PET-OMat-S (machine-learned potential) gives TaMnGe4 (C2/m) a ΔE_f of 0.0 eV atom⁻¹.